ordered Sb$_{2}$Se$_{1.5}$Te$_{1.5}$ (#2), (110) surface, 7.0 Å film / DFT (PBEsol) / surface energy σ: 0.29 J m-2
Ta2TiC3 (Immm), (001) surface, 18.8 Å film / DFT (PBE) / surface energy σ: 3.62 J m-2
GeSc2SeTe3 (Imm2), (100) surface, 8.7 Å film / MACE-MPA-0 (machine-learned potential) / surface energy σ: 0.19 J m-2
Ga$_{2}$NP (#160), (11-20) surface, 7.0 Å film / SevenNet-0 (machine-learned potential) / surface energy σ: 0.37 J m-2
PdPtS$_{2}$ (#10), (100) surface, 9.2 Å film / MACE-MPA-0 (machine-learned potential) / surface energy σ: 0.68 J m-2
TiFe$_{3}$Co$_{2}$ (#65), (100) surface, 8.0 Å film / EAM (force field) / surface energy σ: 1.74 J m-2
InGa$_{2}$As$_{2}$Sb (#156), (11-20) surface, 4.3 Å film / DFT-LDA (remark: doubtful: it includes the strain energy of another functional's geometry) / surface energy σ: 0.48 J m-2
HgTiN$_{2}$ (#156), (11-20) surface, 3.4 Å film / AM05 / surface energy σ: 1.16 J m-2
NiB (#63), (100) surface, 4.3 Å film / BLYP (remark: doubtful: it includes the strain energy of another functional's geometry) / surface energy σ: 1.85 J m-2
CsCl-type HfRu, (110) surface, 11.3 Å film / DFT (PBE) (remark: doubtful: it includes the strain energy of another functional's geometry) / surface energy σ: 2.35 J m-2
Mg$_{3}$H$_{2}$Cl$_{4}$ (#139), (100) surface, 7.3 Å film / PET-OMat-S (machine-learned potential) / surface energy σ: 0.09 J m-2
Cs3HBr2 (P-6m2), (11-20) surface, 4.9 Å film / PBE+D3 (remark: doubtful: it includes the strain energy of another functional's geometry) / surface energy σ: 0.21 J m-2
FeCo$_{2}$Ni$_{2}$ (#12), (100) surface, 7.1 Å film / DFT (PBE) (remark: doubtful: it includes the strain energy of another functional's geometry) / surface energy σ: 2.83 J m-2
ordered Zr$_{0.5}$Ti$_{0.5}$O$_{2}$ (#18), (010) surface, 12.8 Å film / PBE+U (remark: doubtful: it includes the strain energy of another functional's geometry) / surface energy σ: 1.11 J m-2
Pb2SSe (P4/nmm), (100) surface, 8.6 Å film / DFT (PBEsol) / surface energy σ: 0.33 J m-2
YIn$_{2}$N$_{3}$ (#71), (010) surface, 4.8 Å film / rev-vdW-DF2 / surface energy σ: 1.03 J m-2
WMo5 (P2/m), (100) surface, 10.8 Å film / DFT (r2SCAN) / surface energy σ: 3.22 J m-2
FeIr$_{3}$ (#221), (111) surface, 4.3 Å film / PET-MAD-S 1.6 (machine-learned potential) / surface energy σ: 2.54 J m-2
ordered Hf$_{0.5}$Zr$_{0.5}$N (#187), (11-20) surface, 4.7 Å film / optB88-vdW (remark: doubtful: it includes the strain energy of another functional's geometry) / surface energy σ: 2.78 J m-2
hcp Cd, (0001) surface, 7.9 Å film / SevenNet-0 (machine-learned potential) / surface energy σ: 0.30 J m-2; vs expt.: Cd (phase not stated): mean surface energy 0.67 J/m² (573 K)
Ti$_{2}$MnCo (#123), (110) surface, 4.2 Å film / DFT (PBEsol) (remark: doubtful) / surface energy σ: 2.58 J m-2
W$_{3}$Ge$_{2}$Si$_{4}$ (#12), (100) surface, 11.9 Å film / r²SCAN+SOC (remark: doubtful: it includes the strain energy of another functional's geometry) / surface energy σ: 2.48 J m-2
WMo2 (Fmmm), (001) surface, 6.7 Å film / DFT (PBEsol) / surface energy σ: 3.24 J m-2
Ti$_{2}$TaWN$_{2}$ (#99), (110) surface, 8.6 Å film / DFT (PBE) (remark: doubtful: it includes the strain energy of another functional's geometry) / surface energy σ: 1.38 J m-2